DFT results

When the defect of charge −1 in silicon comprising 1 added B, 1 added F and 3 missing Si (geometry 386759) is calculated with PBEsol, the relative energy (starting structure = 0) is 0.15 eV.
When HfO2: monoclinic HfO2 with 1 Ag, 1 F and 1 H added, in charge state +2, structure fe22c6 is calculated with PBEsol, the relative energy (starting structure = 0) is -0.17 eV.
When SiO2: α-quartz with 1 N and 2 Si added, and 1 O removed, in charge state −1, structure 738892 is calculated with PBEsol, the relative energy (starting structure = 0) is -5.92 eV.
When MoS2: monolayer MoS2 with 2 Ni and 1 Re added, and 1 Mo and 1 S removed, structure d6e8f0 is calculated with PBEsol, the relative energy (starting structure = 0) is -0.33 eV.
We ran PBEsol on AlN: AlN with 1 C, 1 Sc and 3 H added, and 1 Al removed, structure ecbf4f and found that its relative energy (starting structure = 0) is -3.92 eV.
When SiC: 4H-SiC with 1 C, 1 O and 1 P added, in charge state −1, structure 7d7ff2 is calculated with PBEsol, the relative energy (starting structure = 0) is 1.49 eV.
When GaN: GaN with 3 F added and 1 Ga removed, in charge state +1, structure e987ab is calculated with r²SCAN, the relative energy (starting structure = 0) is -0.52 eV.
We ran PBEsol on Ru: the Ru(0001) surface with 1 N, 1 O, 1 Ru and 1 H added, structure 5f19ea and found that its relative energy (starting structure = 0) is -0.13 eV.
We ran r²SCAN on TiN: the TiN(001) surface with 2 O and 1 H added, and 1 N removed, structure 3f8654 and found that its relative energy (starting structure = 0) is -0.30 eV.